1. monoclinic Mg5CdS6 in C2/m, Gd on the Cd site (GdCd), at the defect's most favorable μ limit: r2SCAN with HSE06 band edges (remark: further charges may be stable) defect formation energy at mid-gap -0.39 eV
2. trigonal K2GeF6, Sb on the Ge site (SbGe), at the defect's most favorable μ limit: r2SCAN with HSE06 band edges defect formation energy at mid-gap -0.30 eV
3. α-Zn2V2O7 in C2/c, Cl on the O site (Cl(O)), at (0.22, 0.42, 0.11), Wyckoff 8f, defect E_form minimized over allowed chemical potentials: r2SCAN with HSE06 band edges (remark: further charges may be stable) defect formation energy at mid-gap 0.43 eV
4. rhombohedral Ba2Zr7O16 in R-3, Al on the Zr site (AlZr), at (0.0, 0.37, 0.88), Wyckoff 18f, defect E_form minimized over allowed chemical potentials: r2SCAN with HSE06 band edges (remark: further charges may be stable) defect formation energy at mid-gap 0.88 eV
5. calcite-type ScBO3, Sc self-interstitial (Sc(i)), at the defect's most favorable μ limit: r2SCAN with HSE06 band edges defect formation energy at mid-gap 1.75 eV
6. orthorhombic Ti3GeO8 in C222, Al on the Ge site (AlGe), at the defect's most favorable μ limit: r2SCAN with HSE06 band edges defect formation energy at mid-gap 0.52 eV
7. orthorhombic HfO2 in Pca21, Zr on the Hf site (ZrHf), at the defect's most favorable μ limit: r2SCAN with HSE06 band edges (remark: further charges may be stable) defect formation energy at mid-gap 0.06 eV
8. B-Ta2O5, Gd on the Ta site (GdTa), at the defect's most favorable μ limit: r2SCAN with HSE06 band edges (remark: further charges may be stable) defect formation energy at mid-gap 2.63 eV
9. Ba2Si3O8 in P21/c, V on Si's site, site 4e at 0.15 0.18 0.39, in the growth that favours it most: r2SCAN with HSE06 band edges defect formation energy at mid-gap 0.67 eV
10. triclinic Sr2CrN3 in P-1, O on the N site (ON), 2i, frac. coords. 0.4 0.84 0.91, growth conditions minimizing the defect's E_form: r2SCAN with HSE06 band edges (remark: further charges may be stable) defect formation energy at mid-gap 0.66 eV
11. triclinic Lu4Zr3O12 in P1, Nb on the Zr site (NbZr), 1a site (0.39, 0.69, 0.86), most favorable growth conditions for the defect: r2SCAN with HSE06 band edges defect formation energy at mid-gap -0.85 eV
12. orthorhombic TlVO(SO4)2 in P212121, Cr on the vanadium site (Cr(V)), at the defect's most favorable μ limit: r2SCAN with HSE06 band edges defect formation energy at mid-gap 1.50 eV
13. triclinic Ba3SrSb2O9 in P-1, La on the Ba site (LaBa), 2i, frac. coords. 0.01 1.0 0.25, growth conditions minimizing the defect's E_form: r2SCAN with HSE06 band edges defect formation energy at mid-gap 0.41 eV
14. Mg2SiO4 in P-3m1, Cl on O's site, site 6i at 0.19 0.81 0.22, in the growth that favours it most: r2SCAN with HSE06 band edges defect formation energy at mid-gap 1.43 eV
15. monoclinic Sr6Y2Ga4O15 in C2, Mn on the Ga site (MnGa), Wyckoff 4c, x = 0.01, y = 0.51, z = 0.23, in the chemical potential limit that most favors the defect: r2SCAN with HSE06 band edges (remark: further charges may be stable) defect formation energy at mid-gap 1.00 eV
16. monoclinic WO3 in P21/c, Ta on the W site (TaW), at the defect's most favorable μ limit: r2SCAN with HSE06 band edges defect formation energy at mid-gap 1.12 eV
17. ZnInGaO4 in Cmcm, Ga on In's site, in the growth that favours it most: r2SCAN with HSE06 band edges defect formation energy at mid-gap 0.64 eV
18. monoclinic La3SbO3 in C2/m, F on the O site (FO), 4i, frac. coords. 0.31 0 0.59, growth conditions minimizing the defect's E_form: r2SCAN with HSE06 band edges defect formation energy at mid-gap 0.67 eV
19. geikielite (MgTiO3), Cl on the O site (ClO), at the defect's most favorable μ limit: r2SCAN with HSE06 band edges (remark: further charges may be stable) defect formation energy at mid-gap 0.68 eV
20. orthorhombic Cu2SiS3 in Cmc21, Mn on the Cu site (MnCu), at the defect's most favorable μ limit: r2SCAN with HSE06 band edges (remark: further charges may be stable) defect formation energy at mid-gap 1.09 eV
21. majindeite (Mg2Mo3O8), Nb on the Mo site (NbMo), at the defect's most favorable μ limit: r2SCAN with HSE06 band edges defect formation energy at mid-gap 1.05 eV
22. Ba2OSe in Pmn21, O vacancy, in the growth that favours it most: r2SCAN+rVV10 with HSE06 band edges (remark: further charges may be stable) defect formation energy at mid-gap -0.77 eV
23. monoclinic V2O5 in Cc, Mn on the vanadium site (Mn(V)), 4a site (0, 0.13, 0), most favorable growth conditions for the defect: r2SCAN with HSE06 band edges defect formation energy at mid-gap 1.59 eV
24. cubic BaZn3Sn4O12 in Im-3, La on the Ba site (LaBa), at the defect's most favorable μ limit: r2SCAN with HSE06 band edges (remark: further charges may be stable; Its formation energy is below zero at every Fermi level, so either the crystal takes up this defect in bulk, or a competing phase that would limit it isn't listed) defect formation energy at mid-gap -1.80 eV